Within HSE06, V_O near the a-Al2O3/a-InGa3Zn2O8 interface (site with 1 Ga, 1 In and 1 Zn neighbors in amorphous InGa3Zn2O8, 4.9 Å away from interface 1) (remark: one site in one model; shallow levels aren't counted; a lower structure may be missing) is found to have a stable charge with the Fermi level at the VBM of amorphous InGa3Zn2O8 of 2 e and a stable charge with the Fermi level at the CBM of amorphous InGa3Zn2O8 of 0.00 e.

Within HISS, O vacancy decorated with 2 H atoms near the amorphous HfO2/amorphous InGa3Zn2O8 interface (a-InGa3Zn2O8 side of interface 1, d = 6.3 Å) (remark: one site in one model; shallow levels aren't counted; the passivant doesn't stay bonded at the defect; a nearby site is lower; a lower state of another sort isn't counted; the defect moves or rebonds away from this site; includes a wider rearrangement of the stack) is found to have a stable charge with the Fermi level at the VBM of amorphous InGa3Zn2O8 of 4 e and a stable charge with the Fermi level at the CBM of amorphous InGa3Zn2O8 of 2 e.